First-principles data

crystal & symmetry & system & method & remark & result \\
\hline
La4CoTe2 & #139 & (100)-oriented surface, 12.1-Å-thick slab & vdW-DF3-opt1 & doubtful: it includes the strain energy of another functional's geometry & surface energy γ 0.71 J m⁻² \\
Hf3Rh2CuGaAl2 & #38 & - & PBEsol & - & bulk elastic modulus 160 GPa \\
LuAg2O4 & #88 & - & optB88-vdW & - & DOS within ~0.4 eV of E_F 0.528 states/eV per atom \\
SrAl2Te4 & #125 & (100)-oriented surface, 12.3-Å-thick slab & HSE06 & - & mean distance to the closest neighbouring atom 2.744 Å; height difference between the highest and lowest nuclei in the film 11.36 Å; separation of the closest pair of atoms 2.613 Å \\